DFT results

Cs₃NaSe (#221)
functional: PET-MAD-S 1.6 (machine-learned potential)
G_Hill: 2.56 GPa
E_VRH: 6.80 GPa
C11: 17.06 GPa
C12: 1.46 GPa
C44: 0.93 GPa
ν (Hill average): 0.330

La₂AlInO₆ (#14)
functional: MACE-MPA-0+D3(BJ) (machine-learned potential)
G_Hill: 81.04 GPa
E_VRH: 210.1 GPa
ν (Hill average): 0.296
polycrystalline longitudinal sound velocity: 6.395 km/s
S-wave velocity of the polycrystalline material: 3.442 km/s
Debye temperature from elastic constants: 492.8 K